With r²SCAN+rVV10, we obtain for tetragonal (P42/nmc) Hf0.5Zr0.5O2 with Tm on 12.5% of the cation sites and compensating vacancies on 3.12% of the O sites (stress-free, one quasi-random Hf14Zr14Tm4O62 cell) (remark: the tetragonal cell is distorted, and is tetragonal only on average) a mean Z* of Tm of 3.96 e, a mean Z* of Hf of 5.26 e, a mean Z* of Zr of 5.34 e and a mean Z* of O of -2.65 e.